Simulation summary

formula	symmetry	functional	cell volume per atom [Å³/atom]
Ba2CaMg2	P21/m	r2SCAN	42.9